Simulation summary

According to r²SCAN on HSE06 geometries, La on Hf's site next to Ta on Hf's site in monoclinic HfO2 [P21/c] (charge -1, spin 1/2, about C1 symmetry, nucleus: O with 1 Hf at 2.01 Å, 1 Ta at 2.02 Å and 1 La at 2.40 Å, 2.02 Å from the atom with the most spin) has a quadrupole coupling eQVzz/h of ¹⁷O of -2.00 MHz and a net spin on the atom (in its Voronoi cell) of 0.038 electrons.
At the r²SCAN on HSE06 geometries level, the point defect Rh$_{\mathrm{Al}}$ in alpha-aluminium oxide (charge +2, spin 1, about C1 symmetry, nucleus: O with 3 Al at 1.91 to 2.08 Å and 1 Rh at 1.94 Å, 1.94 Å from the atom with the most spin) shows a quadrupole coupling eQVzz/h of ¹⁷O of -4.11 MHz and a net spin on the atom (in its Voronoi cell) of 0.081 electrons.
At the r²SCAN on HSE06 geometries level, the La$_{\mathrm{Zr}}$-F$_{\mathrm{O}}$ complex in HZO [Pc, monoclinic] (polar orthorhombic phase, Hf and Zr in alternate (001) planes, charge -1, spin 1/2, on the O site with 1 Hf and 2 Zr at a mean 2.11 Å, about C1 symmetry, nucleus: O with 2 Zr at 2.01 to 2.21 Å and 1 Hf at 2.08 Å, 2.21 Å from the atom with the most spin) (remark: this charge is never the stable one) shows a quadrupole coupling eQVzz/h of ¹⁷O of 1.70 MHz and a net spin on the atom (in its Voronoi cell) of 0.049 electrons.
At the r²SCAN on HSE06 geometries level, the Ti$_{\mathrm{Zr}}$-Ge$_{\mathrm{Zr}}$ complex in m-zirconium oxide (charge +1, spin 1/2, about C1 symmetry, nucleus: O with 3 Zr at 2.06 to 2.16 Å, 2.78 Å from the atom with the most spin) (remark: a lower, rearranged state exists) shows a quadrupole coupling eQVzz/h of ¹⁷O of -0.49 MHz and a net spin on the atom (in its Voronoi cell) of 0.033 electrons.